DFT results

SiIOH adsorbed on Si-terminated t-WSi2(112); rev-vdW-DF2; shortest bond between an Si atom of the adsorbate and an Si atom of the surface 2.29 Å; d_min(Si–W), adsorbate Si to surface W 2.52 Å; intra-adsorbate O–H bond length 0.97 Å; intra-adsorbate O–Si bond length 1.66 Å; intra-adsorbate Si–I bond length 2.52 Å
α-GeTe (space group No. 160), point defect Si_Ge, in the growth that favours it most, with chemical potentials relative to the elements of -0.11 eV for Si and 0 eV for Ge; r2SCAN+rVV10 with HSE06 band edges (remark: not checked against measurements); energy of formation for net charge 0 with the electron chemical potential at the VBM 0.68 eV; energy of defect formation with the Fermi level at the gap centre 0.68 eV
CH3N(C)CH2CH2NCH(ads) on NiAl(110) with Al/Ni termination; rev-vdW-DF2; d_min(C–Ni), adsorbate C to surface Ni 1.93 Å; d_min(C–Al), adsorbate C to surface Al 2.21 Å; d_min(N–Al), adsorbate N to surface Al 1.92 Å; d_min(N–Ni), adsorbate N to surface Ni 2.11 Å; d_max(C-N) within the adsorbate 1.48 Å; d(C–C) in the adsorbate 1.54 Å
NiSi (space group No. 62), Au impurity, rich limits set by the pure elements or spontaneous vacancies, ignoring other compounds; RPBE on r2SCAN geometries (remark: not checked against measurements); equilibrium interstitial diffusion activation energy Q in the Ni-rich limit, measured from its lowest-energy site 3.76 eV; equilibrium interstitial diffusion activation energy Q in the Si-rich limit, measured from its lowest-energy site 3.47 eV
diamond cubic Si (space group No. 227), point defect Cd_Si, charge -1, spin 1/2, about Cs symmetry, nucleus: Cd with 4 Si at 2.48 to 2.61 Å, part of the defect, 2.61 Å from the atom with the most spin; DD-PBE0 on HSE06 geometries (remark: sensitive to the k-mesh; the isotropic part lacks core polarization); ¹¹¹Cd isotropic hyperfine coupling constant 94.4 MHz; axial hyperfine parameter b of ¹¹¹Cd (defined by A∥ = a + 2b) -65.2 MHz
isolated neutral C–Si atom pair, lowest electronic state found, spin-unrestricted; scalar-relativistic r2SCAN; net number of unpaired electrons at 0.7 Å 0.00; net number of unpaired electrons at 0.8 Å 0.00; net number of unpaired electrons at 0.9 Å 0.00; net number of unpaired electrons at 1 Å 0.00; net number of unpaired electrons at 1.1 Å 0.00; net number of unpaired electrons at 1.4 Å 2
the reaction SiCl3F* → SiCl2F* + Cl* on Si-terminated MnP-type RhSi(011) (axes b < a < c); RPBE//rev-vdW-DF2 (remark: further bonds break past the saddle; the reactant is unbound in this method, so this means little); forward activation barrier from the adsorbed reactant 1.10 eV
Si:As (Fd-3m, [As] = 9.2×10²⁰ cm⁻³, 1.85% of Si sites), periodic array of neutral dopants, at the undoped r2SCAN lattice, no spin-orbit coupling; HSE06 on r2SCAN geometries (remark: this method missed its lab check); electron conductivity effective mass 0.360 m₀; unscreened plasma energy ħω_p 1.88 eV
gaseous FeCp(SiH3)(CO), name: carbonyl(cyclopentadienyl)(silyl)iron; binary-encounter-Bethe (BEB) theory on Hartree-Fock orbitals with an ωB97M-V threshold (remark: not checked against measurements; Hartree-Fock's electronic state may differ from DFT's); total electron-impact ionization cross section Q_ion(50 eV) 18.3 Å²; total electron-impact ionization cross section Q_ion(70 eV) 19.6 Å²; total electron-impact ionization cross section Q_ion(100 eV) 19.4 Å²; total electron-impact ionization cross section Q_ion(200 eV) 16.0 Å²; total electron-impact ionization cross section Q_ion(500 eV) 9.70 Å²; total electron-impact ionization cross section Q_ion(1000 eV) 5.98 Å²
Cl/Si(001)-(2×1), reaction GeH4(g) + Cl* → GeH3* + HCl(g) (exchange with a surface group; the two bonds swap partners) at a surface Ge atom next to Si, 2.36 nm² cell; RPBE//r2SCAN+rVV10 (remark: not checked against measurements); adsorption energy before reaction (negative if bound) 0.09 eV; ΔE_rxn from the separated reactants to the separated products 0.22 eV; energy change from separated reactants to products still adsorbed on the surface 1.14 eV
the gas-phase dissociative ionization e⁻ + SiF2(NH2) → SiF2 + NH2⁺ + 2 e⁻; r2SCAN-D4//ωB97X-D3(BJ) (remark: not checked against measurements); 0 K thermochemical threshold energy 13.82 eV
isolated neutral Zn–Os atom pair, lowest electronic state found, relative to the separate atoms; scalar-relativistic Hartree-Fock (remark: not checked against measurements; lacks spin-orbit coupling, which matters here); pair interaction energy at an interatomic distance of 1 Å 168.0 eV; pair interaction energy at an interatomic distance of 1.1 Å 106.9 eV; pair interaction energy at an interatomic distance of 1.2 Å 69.39 eV; pair interaction energy at an interatomic distance of 1.3 Å 46.17 eV; pair interaction energy at an interatomic distance of 1.4 Å 31.33 eV; pair interaction energy at an interatomic distance of 1.5 Å 21.00 eV
clean Pt(111) surface, one impact of a neutral 14.3 eV Xe atom, incident at 45° from the normal, on a line that passes 1.59 Å from Pt at the top and 1.69 Å from Pt at the top, slab at 0 K, depths below the host's highest atom, negative above it; r2SCAN molecular dynamics (remark: one trajectory, not a mean); projectile kinetic energy at 83.9 fs 8.94 eV; projectile kinetic energy at 91.2 fs 7.97 eV; projectile kinetic energy at 130.7 fs 7.40 eV; projectile kinetic energy at 168.8 fs 8.30 eV; projectile kinetic energy at 224.5 fs 8.36 eV; projectile kinetic energy at 261.6 fs 8.29 eV
the gas-phase dissociation TaCl4(NC4H8)⁻ → TaCl4 + NC4H8⁻, ligand: pyrrolidino; ωB97M-V//ωB97X-D3(BJ) (remark: not checked against measurements); energy change on dissociation at 0 K 4.83 eV
SiClI2* dissociation to SiClI* and I* on C54-phase TiSi2(131) with mixed Si/Ti termination (indexed with a < b < c); optB88-vdW//rev-vdW-DF2 (remark: the same calculation in rev-vdW-DF2 missed its lab check); forward activation barrier from the adsorbed reactant 0.02 eV
bare Cu(111), inhibitor layer of acetylacetone (enol) (bound by Hacac → C5H7O2* + ½ H2), 1.48 nm² cell, 0.7 molecules per nm²; r2SCAN+rVV10; work function Φ 3.96 eV